Calculated properties

DFT-LDA run on GaAlPBi in Pmm2 finished: bulk modulus K = 63 GPa
MS2 run on RhB in P-6m2 finished: average volume per atom = 10.2 Å³/atom
BEEF-vdW run on LaGa6Zn in P4/mmm finished: electronic DOS in a window of about ±0.2 eV centered on the Fermi energy = 0.394 states/eV per atom
r2SCAN+rVV10 run on Mo3TeS8 in R-3m finished: density ρ = 4.471 g/cm3, ⟨dNN⟩ = 2.464 Å, lattice constant a = 6.996 Å, c-axis lattice parameter = 17.66 Å, average nearest-neighbor distance around Te (CN = 6) = 2.528 Å, average nearest-neighbor distance around Mo (CN = 6) = 2.459 Å